With r2SCAN+rVV10, we obtain for Rb2HgBr4 (space group P21) a modulus of rigidity of 4 GPa and a Young's modulus of 12 GPa.
With r2SCAN+rVV10, we obtain for ordered Cs0.75Li0.25Cl (space group Amm2) a crystallographic density Dx of 3.38 g cm⁻³, an energy relative to the most stable decomposition products of 62 meV/atom and an energy of cohesion of 3.38 eV per atom.
With the RPA on the volume (on PBEsol's orbitals), we obtain for La2MgO4 (space group Cmce) an equilibrium volume V0 within the random phase approximation (RPA) of 13.68 Å^3/atom.
Calculations on BaSc(BO3)(CO3) (space group R3c) with DFT (r2SCAN) yield a modulus of rigidity of 31 GPa and a Young's modulus of 82 GPa.
With hybrid DFT (HSE06), we obtain for Mg3B2N4 (space group I213) a calculated E_gap of 4.71 eV.
Calculations on Tl4Mg3Mn2S7 (space group P3m1) with DFT (r2SCAN) yield a formation energy per atom of -1.02 eV per atom.
Calculations on SrSnS3 (space group Pnma) with hybrid DFT (HSE06) yield a calculated direct band gap of 1.92 eV.
With DFT (r2SCAN), we obtain for Na5TlS4 (space group P21212) a formation energy per atom of -1.05 eV per atom.